r2SCAN+rVV10 predicts that C23H12OS2 (C2) has an electrons per atom (filled shells, S 3p) of 3.7 and a band centre from the valence band top (filled shells, S 3p) of -4.15 eV.
r2SCAN gives InLaO3 (No. 11) an electrons per atom (filled shells, In 5p) of 0.7, a band centre from the valence band top (filled shells, In 5p) of -2.47 eV, an electrons per atom (filled shells, O 2p) of 4.9 and a band centre from the valence band top (filled shells, O 2p) of -1.47 eV.
r2SCAN predicts that Ga2Ba3N4 (No. 52) has an electrons per atom (filled shells, N 2p) of 4.5 and a band centre from the valence band top (filled shells, N 2p) of -1.53 eV.
r2SCAN predicts that MgNiGa4 (Cmcm) has an electrons per atom (filled shells, Ni 3d) of 8.9, a band centre from the Fermi level (filled shells, Ni 3d) of -2.31 eV, an electrons per atom (filled shells, Ga 4s) of 1.2, a band centre from the Fermi level (filled shells, Ga 4s) of -6.46 eV, an electrons per atom (filled shells, Ga 4p) of 2.3 and a band centre from the Fermi level (filled shells, Ga 4p) of -3.98 eV.
r2SCAN predicts that SnNi6Co (No. 187) has an electrons per atom (filled shells, Sn 5p) of 3.2 and a band centre from the Fermi level (filled shells, Sn 5p) of -4.82 eV.
r2SCAN gives SnGaInCa (No. 47) an electrons per atom (filled shells, Ga 4p) of 2.1, a band centre from the Fermi level (filled shells, Ga 4p) of -2.66 eV, an electrons per atom (filled shells, Sn 5s) of 1.5, a band centre from the Fermi level (filled shells, Sn 5s) of -6.94 eV, an electrons per atom (filled shells, Sn 5p) of 2.8 and a band centre from the Fermi level (filled shells, Sn 5p) of -2.56 eV.
r2SCAN gives Sn2PdLa6 (No. 189) an electrons per atom (filled shells, Sn 5s) of 1.4, a band centre from the Fermi level (filled shells, Sn 5s) of -6.93 eV, an electrons per atom (filled shells, Sn 5p) of 2.9 and a band centre from the Fermi level (filled shells, Sn 5p) of -1.61 eV.
r2SCAN+rVV10 gives UHICl (No. 160) an electrons per atom (filled shells, I 5p) of 5.1, a band centre from the valence band top (filled shells, I 5p) of -3.64 eV, an electrons per atom (filled shells, Cl 3p) of 5.3 and a band centre from the valence band top (filled shells, Cl 3p) of -5.44 eV.
r2SCAN predicts that Fe6Zn2B (Fm-3m) has an electrons per atom (filled shells, Fe 3d) of 6.8, a band centre from the Fermi level (filled shells, Fe 3d) of -2.81 eV, an electrons per atom (filled shells, Zn 3d) of 10, a band centre from the Fermi level (filled shells, Zn 3d) of -7.43 eV, an electrons per atom (filled shells, B 2p) of 2.9 and a band centre from the Fermi level (filled shells, B 2p) of -4.48 eV.
r2SCAN+rVV10 gives AlLa2SrO (No. 123) an electrons per atom (filled shells, La 5d) of 2.1, a band centre from the Fermi level (filled shells, La 5d) of -1.80 eV, an electrons per atom (filled shells, La 4f) of 0.1, a band centre from the Fermi level (filled shells, La 4f) of -2.53 eV, an electrons per atom (filled shells, Al 3p) of 2.6 and a band centre from the Fermi level (filled shells, Al 3p) of -1.20 eV.
r2SCAN+rVV10 predicts that SnBi6Te10 (No. 166) has an electrons per atom (filled shells, Bi 6s) of 2.0, a band centre from the valence band top (filled shells, Bi 6s) of -10.94 eV, an electrons per atom (filled shells, Bi 6p) of 2.6, an electrons per atom (filled shells, Sn 5s) of 1.9, a band centre from the valence band top (filled shells, Sn 5s) of -5.94 eV and an electrons per atom (filled shells, Sn 5p) of 1.9.
r2SCAN predicts that CeLaSi3 (No. 63) has an electrons per atom (filled shells, La 5d) of 2.3, a band centre from the Fermi level (filled shells, La 5d) of -2.47 eV, an electrons per atom (filled shells, La 4f) of 0.2, a band centre from the Fermi level (filled shells, La 4f) of -1.50 eV, an electrons per atom (filled shells, Ce 5d) of 2.4 and a band centre from the Fermi level (filled shells, Ce 5d) of -1.98 eV.
r2SCAN gives Sc4CuAu2Ga (R-3m) an electrons per atom (filled shells, Ga 4s) of 1.3, a band centre from the Fermi level (filled shells, Ga 4s) of -6.57 eV, an electrons per atom (filled shells, Ga 4p) of 2.8 and a band centre from the Fermi level (filled shells, Ga 4p) of -2.45 eV.
r2SCAN gives Al12Mg16F (No. 8) an electrons per atom (filled shells, Al 3p) of 3.0, a band centre from the Fermi level (filled shells, Al 3p) of -3.12 eV, an electrons per atom (filled shells, F 2p) of 5.7 and a band centre from the Fermi level (filled shells, F 2p) of -8.64 eV.
r2SCAN+U gives MnNiMg14O16 (No. 47) an electrons per atom (filled shells, Ni 3d) of 8.3, a band centre from the valence band top (filled shells, Ni 3d) of -3.83 eV, an electrons per atom (filled shells, Mn 3d) of 5.2, a band centre from the valence band top (filled shells, Mn 3d) of -2.62 eV, an electrons per atom (filled shells, O 2p) of 5.5 and a band centre from the valence band top (filled shells, O 2p) of -3.97 eV.
r2SCAN predicts that Ga3Ag5Ba2 (No. 115) has an electrons per atom (filled shells, Ba 5p) of 6.0, a band centre from the Fermi level (filled shells, Ba 5p) of -13.79 eV, an electrons per atom (filled shells, Ag 4d) of 9.9, a band centre from the Fermi level (filled shells, Ag 4d) of -4.90 eV, an electrons per atom (filled shells, Ga 4s) of 1.3 and a band centre from the Fermi level (filled shells, Ga 4s) of -6.24 eV.
r2SCAN gives Li2Sn(OH)6·2H2O (No. 14) an electrons per atom (filled shells, Sn 5s) of 0.7, a band centre from the valence band top (filled shells, Sn 5s) of -6.25 eV, an electrons per atom (filled shells, Sn 5p) of 1.0, a band centre from the valence band top (filled shells, Sn 5p) of -3.63 eV, an electrons per atom (filled shells, O 2p) of 5.1 and a band centre from the valence band top (filled shells, O 2p) of -2.26 eV.
r2SCAN gives NbAg6F12 (No. 148) an electrons per atom (filled shells, Ag 4d) of 9.8, a band centre from the Fermi level (filled shells, Ag 4d) of -1.43 eV, an electrons per atom (filled shells, Nb 4d) of 2.2, a band centre from the Fermi level (filled shells, Nb 4d) of -7.01 eV, an electrons per atom (filled shells, F 2p) of 5.6 and a band centre from the Fermi level (filled shells, F 2p) of -4.77 eV.
r2SCAN+rVV10 predicts that C15H14BrN2O3V (No. 7) has an electrons per atom (filled shells, C 2p) of 2.8, a band centre from the valence band top (filled shells, C 2p) of -4.89 eV, an electrons per atom (filled shells, O 2p) of 4.7, a band centre from the valence band top (filled shells, O 2p) of -2.70 eV, an electrons per atom (filled shells, Br 4p) of 5.0 and a band centre from the valence band top (filled shells, Br 4p) of -2.50 eV.
r2SCAN gives Mn4Te3Se (No. 187) an electrons per atom (filled shells, Mn 3d) of 5.4, a band centre from the valence band top (filled shells, Mn 3d) of -3.62 eV, an electrons per atom (filled shells, Te 5s) of 1.9, a band centre from the valence band top (filled shells, Te 5s) of -11.65 eV, an electrons per atom (filled shells, Te 5p) of 4.9 and a band centre from the valence band top (filled shells, Te 5p) of -3.23 eV.
r2SCAN+U gives Mn3SbP4O16 (No. 6) an electrons per atom (filled shells, Mn 3d) of 5.1, a band centre from the valence band top (filled shells, Mn 3d) of -3.14 eV, an electrons per atom (filled shells, Sb 5s) of 0.8, a band centre from the valence band top (filled shells, Sb 5s) of -12.10 eV, an electrons per atom (filled shells, Sb 5p) of 1.1 and a band centre from the valence band top (filled shells, Sb 5p) of -8.65 eV.
r2SCAN gives Zn4Cu3Zr2 (No. 69) an electrons per atom (filled shells, Zr 4d) of 3.6, a band centre from the Fermi level (filled shells, Zr 4d) of -2.27 eV, an electrons per atom (filled shells, Cu 3d) of 9.7, a band centre from the Fermi level (filled shells, Cu 3d) of -3.41 eV, an electrons per atom (filled shells, Zn 3d) of 9.9 and a band centre from the Fermi level (filled shells, Zn 3d) of -7.82 eV.
r2SCAN gives ScMg5 (Cmmm) an electrons per atom (filled shells, Sc 3d) of 2.3 and a band centre from the Fermi level (filled shells, Sc 3d) of -0.94 eV.
r2SCAN+U gives SnCr2ZnO6 (No. 146) an electrons per atom (filled shells, Zn 3d) of 9.9, a band centre from the valence band top (filled shells, Zn 3d) of -4.83 eV, an electrons per atom (filled shells, Cr 3d) of 4.1, a band centre from the valence band top (filled shells, Cr 3d) of -2.22 eV, an electrons per atom (filled shells, Sn 5s) of 0.7 and a band centre from the valence band top (filled shells, Sn 5s) of -6.96 eV.